At the r2SCAN+rVV10 level, RbPuSn₂F₈ (rubidium plutonium tin fluoride) in P2/m shows an electrons per atom (filled shells, Sn 5s) of 1.7, a band centre from the valence band top (filled shells, Sn 5s) of -5.23 eV, an electrons per atom (filled shells, Sn 5p) of 0.8, a band centre from the valence band top (filled shells, Sn 5p) of -5.73 eV, an electrons per atom (filled shells, F 2p) of 5.6 and a band centre from the valence band top (filled shells, F 2p) of -5.86 eV. At the DFT (r2SCAN) level, HfZr₂FeCu₂Al₃ in Amm2 shows an electrons per atom (filled shells, Hf 5d) of 3.1, a band centre from the Fermi level (filled shells, Hf 5d) of -2.02 eV, an electrons per atom (filled shells, Zr 4d) of 3.1, a band centre from the Fermi level (filled shells, Zr 4d) of -1.85 eV, an electrons per atom (filled shells, Fe 3d) of 6.9 and a band centre from the Fermi level (filled shells, Fe 3d) of -1.79 eV. At the r2SCAN+U level, Pb₃PuO₆ (lead plutonium oxide) in R3̄ shows an electrons per atom (filled shells, Pb 6s) of 1.8, a band centre from the valence band top (filled shells, Pb 6s) of -5.80 eV, an electrons per atom (filled shells, Pb 6p) of 1.0, a band centre from the valence band top (filled shells, Pb 6p) of -3.09 eV, an electrons per atom (filled shells, Pu 6d) of 1.6 and a band centre from the valence band top (filled shells, Pu 6d) of -3.97 eV. At the DFT (r2SCAN) level, Cu₂HgSnS₄ (copper mercury tin sulfide) in Pmn2₁ shows an electrons per atom (filled shells, Sn 5p) of 2.0, an electrons per atom (filled shells, S 3p) of 4.8 and a band centre from the Fermi level (filled shells, S 3p) of -4.08 eV. According to DFT (r2SCAN), intermetallic Mg₄AuSn₂ in Cmmm has an electrons per atom (filled shells, Au 5d) of 9.8, a band centre from the Fermi level (filled shells, Au 5d) of -5.01 eV, an electrons per atom (filled shells, Sn 5s) of 1.8, a band centre from the Fermi level (filled shells, Sn 5s) of -7.20 eV, an electrons per atom (filled shells, Sn 5p) of 3.7 and a band centre from the Fermi level (filled shells, Sn 5p) of -2.53 eV. According to DFT (r2SCAN), Ag₂GeF₇ in C2/c has an electrons per atom (filled shells, Ag 4d) of 9.6, a band centre from the valence band top (filled shells, Ag 4d) of -1.44 eV, an electrons per atom (filled shells, Ge 4s) of 0.5, a band centre from the valence band top (filled shells, Ge 4s) of -8.36 eV, an electrons per atom (filled shells, Ge 4p) of 0.7 and a band centre from the valence band top (filled shells, Ge 4p) of -5.71 eV. At the DFT (r2SCAN) level, intermetallic Y₁₂InGa₆ in Im3̄ shows an electrons per atom (filled shells, Y 4d) of 1.9, a band centre from the Fermi level (filled shells, Y 4d) of -1.33 eV, an electrons per atom (filled shells, In 5s) of 1.2, a band centre from the Fermi level (filled shells, In 5s) of -5.69 eV, an electrons per atom (filled shells, In 5p) of 2.9 and a band centre from the Fermi level (filled shells, In 5p) of -1.63 eV. At the DFT (r2SCAN) level, Sc₂RuSi₂ (scandium ruthenium silicide) in C2/m shows an electrons per atom (filled shells, Sc 3d) of 1.8, a band centre from the Fermi level (filled shells, Sc 3d) of -2.06 eV, an electrons per atom (filled shells, Ru 4d) of 7.5, a band centre from the Fermi level (filled shells, Ru 4d) of -2.77 eV, an electrons per atom (filled shells, Si 3p) of 3.1 and a band centre from the Fermi level (filled shells, Si 3p) of -3.33 eV. At the r2SCAN+rVV10 level, cesium guanidinate (CH₄CsN₃) in Pnma shows an electrons per atom (filled shells, H 1s) of 0.5 and a band centre from the valence band top (filled shells, H 1s) of -7.46 eV. According to r2SCAN+rVV10, ordered LaTe₀.₅Se₀.₁₂₅S₀.₃₇₅ in R3̄m has an electrons per atom (filled shells, La 5d) of 2.1, an electrons per atom (filled shells, La 4f) of 0.2, a band centre from the Fermi level (filled shells, La 4f) of -2.31 eV, an electrons per atom (filled shells, Te 5s) of 1.6, a band centre from the Fermi level (filled shells, Te 5s) of -12.05 eV and an electrons per atom (filled shells, Te 5p) of 4.4. At the r2SCAN+U level, LiNiF₄ (lithium nickel fluoride) in C2/m shows an electrons per atom (filled shells, Ni 3d) of 7.9, a band centre from the valence band top (filled shells, Ni 3d) of -2.84 eV, an electrons per atom (filled shells, F 2p) of 5.6 and a band centre from the valence band top (filled shells, F 2p) of -2.32 eV. At the DFT (r2SCAN) level, Na₄(AsO₄)(OH) in Pnma shows an electrons per atom (filled shells, H 1s) of 0.3, a band centre from the valence band top (filled shells, H 1s) of -4.17 eV, an electrons per atom (filled shells, As 4s) of 0.5, a band centre from the valence band top (filled shells, As 4s) of -7.37 eV, an electrons per atom (filled shells, As 4p) of 1.2 and a band centre from the valence band top (filled shells, As 4p) of -3.88 eV.